Calculated properties

Within HSE06 (partly with r2SCAN force constants) + T-matrix and Boltzmann transport, Y_C in 4H-silicon carbide (4H structure, yttrium shifted off the quasicubic carbon site to an interstitial-like position next to the vacancy, 1×10²⁰ defects per cm³ in the +3 charge state, ignoring scattering by free carriers) (remark: the same calculation in r2SCAN missed its lab check on dopants that give free carriers; the defect's scattering is probably a little low; from a small supercell, whose images affect the defect strongly) is found to have a mean phonon-defect scattering rate from the force-constant change alone (2 THz) of 0.42 ns⁻¹, a mean phonon-defect scattering rate from the force-constant change alone (3 THz) of 2.4 ns⁻¹, a mean phonon-defect scattering rate from the force-constant change alone (4 THz) of 9.6 ns⁻¹, a mean phonon-defect scattering rate from the force-constant change alone (6 THz) of 160 ns⁻¹, a mean phonon-defect scattering rate from the force-constant change alone (8 THz) of 250 ns⁻¹ and a mean phonon-defect scattering rate from the force-constant change alone (12 THz) of 250 ns⁻¹.

Within r2SCAN + T-matrix and Boltzmann transport, F_i in c-boron nitride (q = +1, n_def = 1 × 10²⁰ cm⁻³, no scattering by free carriers) (remark: this method missed its lab check on dopants that give free carriers; the defect's scattering is probably a little low) is found to have a mean phonon-defect scattering rate from the force-constant change alone (3 THz) of 0.058 ns⁻¹, a mean phonon-defect scattering rate from the force-constant change alone (4 THz) of 0.20 ns⁻¹, a mean phonon-defect scattering rate from the force-constant change alone (6 THz) of 1.3 ns⁻¹, a mean phonon-defect scattering rate from the force-constant change alone (8 THz) of 7.8 ns⁻¹, a mean phonon-defect scattering rate from the force-constant change alone (12 THz) of 91 ns⁻¹ and a mean phonon-defect scattering rate from the force-constant change alone (16 THz) of 94 ns⁻¹.